Simulation summary

Formula; Method; Remark; Result
orthorhombic Cu2SnTe3(010)/tetragonal Pr2O2Te(103) interface; r2SCAN+rVV10; this method failed a lab check: work of separation; work of separation 0.584 J/m²
orthorhombic BaSiN2(010)/orthorhombic GdScO3(001) interface, lattice match 2; r2SCAN+rVV10; -; "work of separation 0.812 J/m²; shortest distance across 2.47 Å"
tetragonal WSi2(001)/cubic TaC(100) interface, lattice match 2; r2SCAN+rVV10; -; "work of separation 2.07 J/m²; shortest distance across 2.06 Å; contact potential 1.05 eV"
tetragonal CdAs2(100)/cubic GaAs(111)B interface; r2SCAN+rVV10; -; "work of separation 1.13 J/m²; shortest distance across 2.45 Å; interface dipole -0.134 eV"